DFT results

## hexagonal close-packed lead, (10-10) single crystal, transport along [-12-10], fully diffuse surface scattering (p = 0)
r2SCAN + a Boltzmann size-effect model results
remark: not checked against measurements; the phonons aren't converged; the lattice has imaginary phonons at 295 K in one or more functionals
ρ(295 K) of a square wire, w = h = 5 nm: 45.6 μΩ cm
ρ(295 K) of a square wire, w = h = 10 nm: 36.2 μΩ cm
ρ(295 K) of a square wire, w = h = 20 nm: 31.7 μΩ cm

## the reaction Mo(NH2)F6* → Mo(NH2)F5* + F* on Mo/N-terminated β-Mo2N(001)
r2SCAN+rVV10//rev-vdW-DF2 results
remark: this method puts whole depositions too far uphill; may include the slab's own magnetism
reaction energy with each species adsorbed separately: -1.08 eV

## amorphous HfO2 sandwiched between two Ru(0001) electrodes, O atom (bonded to 3 Hf at 2.01 to 2.14 Å; 5.0 Å into the amorphous HfO2 from the electrode's outer plane) in a stack
r2SCAN ΔSCF results
remark: atoms' shifts narrowly missed their lab check; one small model of the interface; the stack has a lower, rebuilt form; the oxide's binding energies are probably too high
O 1s binding energy relative to the Fermi level, calibrated to one measured line: 530.35 eV

## H diffusion into the Al/Ni-terminated NiAl(110) surface, hydrogen coverage 1.4 nm⁻², from the most favorable site on the surface to the most favorable one at most 2.15 Å beneath it
r2SCAN+rVV10 on rescaled rev-vdW-DF2 geometries results
remark: not checked against measurements
overall energy barrier without zero-point correction: 1.40 eV

## gaseous ZnMe(SiCl3), name: methyl(trichlorosilyl)zinc
binary-encounter-Bethe (BEB) theory on Hartree-Fock orbitals with an ωB97M-V threshold results
remark: not checked against measurements
total electron-impact ionization cross section at 70 eV: 17.4 Å²
total electron-impact ionization cross section at 100 eV: 16.8 Å²
total electron-impact ionization cross section at 200 eV: 13.3 Å²
total electron-impact ionization cross section at 500 eV: 7.94 Å²
total electron-impact ionization cross section at 1000 eV: 4.89 Å²

## clean (111) facet of Cu, reaction Hhfac → hfac* + H* (by O-H scission; Hhfac = hexafluoroacetylacetone (enol)), 0.88 nm² supercell
optB88-vdW//r2SCAN+rVV10 results
remark: not checked against measurements
reaction energy before product desorption, relative to the separated reactants: -0.74 eV

## rutile TiO2 in P42/mnm, vacancy of Ti, charge -1, spin 1/2, about C1 symmetry, nucleus: O with 3 Ti at 1.89 to 2.03 Å, 2.46 Å from the atom with the most spin
DD-PBE0 on HSE06 geometries results
remark: this charge is never the stable one; the state is in doubt
¹⁷O isotropic hyperfine coupling constant: -10.3 MHz
¹⁷O axial hyperfine parameter b with A∥ = a + 2b: -5.92 MHz
integrated spin magnetization in the atom's Voronoi volume: 0.034 electrons

## near-surface C out-diffusion in tetragonal WSi2(112) (Si-terminated), from the preferred subsurface site in the top 2.15 Å to the preferred adsorption site, at 1.2 C atoms per nm²
BEEF-vdW + harmonic transition-state theory on rescaled rev-vdW-DF2 geometries and vibrations results
remark: not checked against measurements; a lower route may have been missed
log10 k (k in s⁻¹) at 200 °C: 9.1
log10 k (k in s⁻¹) at 300 °C: 9.9
log10 k (k in s⁻¹) at 400 °C: 10.4

## hydrogenated amorphous silicon carbonitride (SiCN:H) with 21% H (modelled as Si46N32C26H28), reaction Si-C + H2O → Si-OH + H-C of one molecule with one Si-C bond, at one 1.9 Å bond picked as typical, with the attacked Si bonded to 2 N and 2 C, and the leaving C to 2 H and 2 Si at angles of 107°, 110° and 112° to the bond
PBE0-D3(BJ) on r2SCAN+rVV10 geometries results
remark: barely checked against measurements; the glass is a bond-switching model; this glass's gap and easiest reactions may be those of defects; probably about 0.2 eV too low, to judge by coupled cluster on molecules
TS energy (relative to the isolated molecule and bare glass): 2.30 eV

## H-transfer step from adsorbed CH3C(CH)(CH3)NH2 to the Ni(111) surface, CH3C(CH)(CH3)NH2* → CH3C(C)(CH3)NH2* + H*
RPBE//rev-vdW-DF2 results
remark: not checked against measurements
reaction energy with each species adsorbed separately: -0.22 eV

## the gas-phase ligand exchange GeCl4 + Zn(C2H5)2 → GeCl3CH2CH3 + Zn(C2H5)Cl
ωB97X-D3(BJ) results
reacting Ge-Cl bond length in reactant 1: 2.11 angstrom
MBO(Ge–Cl) for the reacting bond in the first reactant: 1.12
Hirshfeld atomic charge on germanium in reactant 1: 0.42 e
length of the reacting Zn–C bond in the second reactant: 1.96 angstrom
Zn–C Mayer bond order in the second reactant (reacting bond): 0.97
Hirshfeld atomic charge q(Zn) in the second reactant: 0.48 e

## the gas-phase reaction SiF4 + H2S → SiF3(SH) + HF
PBE0-D3(BJ) results
remark: not checked against measurements
reaction enthalpy change, ΔH_rxn (298 K): 79.9 kJ mol⁻¹
ΔS_rxn at 298 K and 1 bar: 15 J/(mol K)

## solution-phase reaction CH3C(O)OOH + Si2H6 → CH3COOH + SiH2(OH)(SiH3) (solvent: water), 1 mol dm⁻³ in pure water, undissociated forms, no explicit solvent
ωB97M-V/SMD//B3LYP-D4 results
remark: checked against only a few measurements
reaction free energy at 25 °C: -409.5 kJ mol⁻¹
reaction electronic energy: -417.9 kJ mol⁻¹

## Hf(OMe)4 adsorbed on 4H-SiC(0001), with one OH on each top Si atom, coverage 1.02 per nm², intact
r2SCAN+rVV10 results
remark: not checked against measurements; an idealized termination; counts from the monomer, though the vapour can be largely dimers
adsorption energy E_ads (negative = exothermic): -1.88 eV

## amorphous WO3 with 4.1 OH/nm² (model of the native oxide on W), reaction MoO2Br2 → MoO2Br* + Br*, 1.46 nm² supercell
r2SCAN+rVV10 results
remark: not checked against measurements; a structure isn't fully relaxed; one patch of a glass that a learned potential made
reaction energy before product desorption, relative to the separated reactants: -0.57 eV

## surface reaction MoOCl3(ads) + AlH2(ads) → AlH2Cl(ads) + MoOCl2(ads) on Mo(110)
harmonic transition-state theory on RPBE//rev-vdW-DF2 results
remark: only an estimate, as no saddle converged; further bonds break past the saddle
log10 of the forward rate constant in s⁻¹ at 200 °C, per site at unit coverages: 0.0
log10 of the forward rate constant in s⁻¹ at 300 °C, per site at unit coverages: 2.1
log10 of the forward rate constant in s⁻¹ at 400 °C, per site at unit coverages: 3.6
log₁₀(k_−1/s⁻¹), reverse step, per site with θ = 1 for each reacting adsorbate, T = 300 °C: -3.5